DFT results

PBEsol predicts that Mg$_{2}$CoAs$_{2}$O$_{8}$ [P$\bar{1}$, #2] has an atomic volume of 12.1 A^3/atom.